Computed values

Within DFT-PBEsol, TiMoP2 [P-3m1] is found to have a cell volume per atom of 14.3 Å3/atom.

LaLuH4 [P4/nmm] (2 + 2 superlattice) was studied in DFT-PBEsol, where its cell volume per atom equals 12.2 Å3/atom.

CdZnSn2As4 [I-4] (at 3 GPa) was studied in DFT-HSE06, where its cell volume per atom equals 25.7 Å3/atom.

Within DFT (LDA), Bi4Te4I3Cl [Cm] is found to have a cell volume per atom of 35.3 Å3/atom.

Within MACE-MPA-0 (machine-learned potential), GaAl2N3 [Imm2] (-0.75% uniaxial strain along [001]) is found to have a cell volume per atom of 11.0 Å3/atom.

Within DFT-r2SCAN, Mg4SiGeO8 [I-4] is found to have a cell volume per atom of 11.7 Å3/atom.

Ti4V4C3N [I4mm] was studied in DFT-PBEsol, where its cell volume per atom equals 11.2 Å3/atom.

Within DFT-HSE06, BaVO2 [R-3m] (remark: not the ground state) is found to have a cell volume per atom of 14.3 Å3/atom.